With TASK, we obtain for CdZnSc₄O₈ (F4̄3m) a mean electron mass of 0.48 electron masses.
Calculations on B₃AlP₃As (Amm2) (under 3 GPa) with GFN1-xTB (tight binding) yield a density of states within about 0.2 eV of the Fermi level of 0.007 states/eV per atom.
Experiment gives unstrained Ni0.75Mn0.25 (Pm-3m) a saturation moment per atom of 1.02 μB (atomically ordered). Calculations on Cu3Au-type MnNi₃ (uniaxially strained by +2% along [110]) with optB88-vdW yield a net moment of 1.19 μB per atom.
Calculations on HfPb2SiO8 (I-4m2) with PBEsol yield an energy of formation of -1.86 eV per atom.
With PBEsol, we obtain for HfTiN₂ (R3̄m) (remark: doubtful: it relaxed to a cell whose proportions differ from the given one's by over 8%) a density of states within about 0.4 eV of the Fermi level of 0.379 states/eV per atom.
With DSH, we obtain for Ca₃MgPBiI₂ (Pm) a calculated smallest direct gap of 1.373 eV.
With r2SCAN+SOC, we obtain for In₂B₂N₂SbAs (Cm) a density of states within about 0.2 eV of the Fermi level of 0.086 states/eV per atom.
Calculations on Hf₅VPd₄ (Cmmm) with MACE-MPA-0 (machine-learned potential) yield a volume of 18.3 Å³ per atom.
Calculations on KMnF₂Cl₂ (P4/mmm) with HSE03 yield a lowest optical phonon at the zone centre (negative if imaginary) of 89.50 cm⁻¹.
With HSE06, we obtain for NaIF2 (P63/mmc) (remark: without LO-TO splitting) a top optical phonon of 480 cm⁻¹.
With PBEsol, we obtain for ZrMoNiSi₃ (Amm2) a volume of 14.7 Å³ per atom.
Calculations on La₄O₂TeS₃ (Cm) with r2SCAN yield a mean electronic relative permittivity of 6.321 and a long-wavelength refractive index (mean over directions) of 2.514.
Calculations on 1T-VTe₂ (sheared by +6.75% between the [11̄00] and [112̄0] axes) with rVV10 yield a calculated band gap of 0.00 eV.
With PBEsol, we obtain for Cd₂Hg₂STe₃ (Pmm2) a bulk modulus of 45 GPa.
With PBEsol, we obtain for Sr₄Ga₆O₁₂Te (I4̄3m) a Poisson's ratio (Hill average) of 0.386, a longitudinal speed of sound in a polycrystal of 5.041 km/s, a transverse speed of sound in a polycrystal of 2.173 km/s and an elastic Debye temperature of 273.1 K.
With PET-MAD-S 1.6 (machine-learned potential), we obtain for BaSrF₄ (P4/mmm) (1/1 superlattice) an energy of formation of -4.23 eV per atom.
Calculations on Ba2AuCu (Fm-3m) (on the lattice of Ca2AuCu) with vdW-DF-cx yield a density of states within about 0.2 eV of the Fermi level of 0.738 states/eV per atom and a mean Fermi velocity of 5.430 10⁵ m/s.
With PBEsol, we obtain for TaW₂Ru (F4̄3m) (remark: without LO-TO splitting) a top optical phonon of 196 cm⁻¹.
Calculations on 2H-NbSe₂ (P6₃/mmc) with r2SCAN+rVV10 yield an energy of formation of -0.99 eV per atom.
With r2SCAN, we obtain for V₂CSb (P6₃/mmc) a density of states within about 0.2 eV of the Fermi level of 0.936 states/eV per atom.
With PET-MAD-S 1.6+D3(BJ) (machine-learned potential), we obtain for BiAsTe₂S (P2/m) (cell parameters taken from BiSbTe₂S) a lowest optical phonon at the zone centre (negative if imaginary) of -81.00 cm⁻¹.
With optB88-vdW, we obtain for AgN₂Te (P1̄) a volume of 26.6 Å³ per atom.
Calculations on BaMg₂O₃ (Immm) (under 4 GPa) with PET-OMAD-S (machine-learned potential) yield a volume of 12.8 Å³ per atom.
Calculations on K₂Li₄LaAcAs₄ (C2/m) ((001) biaxial strain, ε = -0.5%) with PBEsol yield a lowest optical phonon at the zone centre (negative if imaginary) of 67.63 cm⁻¹.